Computed values

r²SCAN run on oxygen vacancy (V_O) in amorphous InGaZnO₄ quenched at 270 K/ps (remark: a learned potential made the glass; not checked against measurements; the RPA puts such levels lower in energy; some of its traps are shallow in r2SCAN, and may ionise in a larger cell) finished: SD of the (+2/0) CTL over sites = 0.35 eV, standard deviation of the (+2/0) charge transition level over sites, after any downhill hop in each charge state = 0.35 eV, σ[ε(+2/0)] over sites, both charges kept on one site = 0.30 eV